Simulation summary

Calculations on MgRh6SiP3 (P-6m2, hexagonal) with r2SCAN yield a σ_abs/V for a small spherical nanoparticle in water at λ = 400–700 nm of 12 μm²/μm³ and a σ_abs/V for a small spherical nanoparticle in water at λ = 700–1350 nm of 5.4 μm²/μm³.

With r2SCAN, we obtain for Ca2Pd4ZnSb3 (P-4m2, tetragonal) a σ_abs/V for a small spherical nanoparticle in water at λ = 400–700 nm of 30 μm²/μm³ and a σ_abs/V for a small spherical nanoparticle in water at λ = 700–1350 nm of 7.0 μm²/μm³.

Calculations on Y2PdIn (P4/mmm) with r2SCAN yield a σ_abs/V for a small spherical nanoparticle in water at λ = 400–700 nm of 19 μm²/μm³ and a σ_abs/V for a small spherical nanoparticle in water at λ = 700–1350 nm of 7.2 μm²/μm³.

Calculations on SrAg3In4 (P4/mmm) with r2SCAN yield a σ_abs/V for a small spherical nanoparticle in water at λ = 400–700 nm of 15 μm²/μm³ and a σ_abs/V for a small spherical nanoparticle in water at λ = 700–1350 nm of 3.1 μm²/μm³.

Calculations on PdPtTe3 (R-3, rhombohedral) with r²SCAN+rVV10 yield a σ_abs/V for a small spherical nanoparticle in water at λ = 400–700 nm of 18 μm²/μm³ and a σ_abs/V for a small spherical nanoparticle in water at λ = 700–1350 nm of 6.2 μm²/μm³.

With r2SCAN, we obtain for BaRu2Sn2B (P4/mmm, tetragonal) a σ_abs/V for a small spherical nanoparticle in water at λ = 400–700 nm of 14 μm²/μm³ and a σ_abs/V for a small spherical nanoparticle in water at λ = 700–1350 nm of 5.4 μm²/μm³.

With r2SCAN, we obtain for Ba2Ag4In3Sn (P-4m2, tetragonal) a σ_abs/V for a small spherical nanoparticle in water at λ = 400–700 nm of 30 μm²/μm³ and a σ_abs/V for a small spherical nanoparticle in water at λ = 700–1350 nm of 4.8 μm²/μm³.

Calculations on Sr3Ag9Ga2 (Immm, orthorhombic) with r2SCAN yield a σ_abs/V for a small spherical nanoparticle in water at λ = 400–700 nm of 26 μm²/μm³ and a σ_abs/V for a small spherical nanoparticle in water at λ = 700–1350 nm of 4.1 μm²/μm³.